DFT results

| Formula | Symmetry | Method | Plasma frequency [eV] | Rms Fermi velocity [×10⁵ m/s] | Resistivity times mean free path [×10⁻¹⁶ Ω m²] | Lowest plasma frequency [eV] | Highest plasma frequency [eV] | Resistivity times mean free path along best axis [×10⁻¹⁶ Ω m²] |
|---|---|---|---|---|---|---|---|---|
| NiSn2Te2F2 | P-4m2 | r²SCAN | 3.56 | 4.73 | 19.5 | 0.45 | 4.35 | 13.1 |